We ran HSE06 on r²SCAN geometries on a Ga atom (bonded to 4 O at 1.84 to 1.87 Å) in low-density a-InGaZnO₄ model with ρ = 5.53 g·cm⁻³ (melt-quench model no. 5, without defects) (remark: such values missed their lab check; a learned potential made the glass; the sign means little, as η is near 1) and found that its ⁷¹Ga C_Q is 13.3 MHz.
When F migration by the interstitial mechanism in TiSi2 (Cmcm) (at the highest saddle for diffusion in three dimensions, F next to 2 Si and 2 Ti) is calculated with r2SCAN, the lower local-mode energy ħω_⊥ of fluorine transverse to the path (frozen host) is 41 meV and the upper local-mode energy ħω_⊥ of fluorine transverse to the path (frozen host) is 52 meV.
We ran r²SCAN-D4//ωB97X-D3(BJ) on the gas-phase dissociation InMe2F → InMeF + CH3 (remark: not checked against measurements) and found that its bond dissociation energy at 0 K is 2.37 eV.
We ran r²SCAN+rVV10 on tetragonal (P42/nmc) HfO2 with Y on 6.25% of the cation sites and compensating vacancies on 1.56% of the O sites (clamped to the polar phase's (001) plane at 0% biaxial strain, in its own lowest orientation, one quasi-random Hf30Y2O63 cell) (remark: the tetragonal cell is distorted, and is tetragonal only on average) and found that its Y effective coordination number is 7.2, its d_mean(Y), bond length is 2.308 Å, its Hf effective coordination number is 6.5, its d_mean(Hf), bond length is 2.127 Å, its O effective coordination number is 3.3 and its d_mean(O), bond length is 2.136 Å.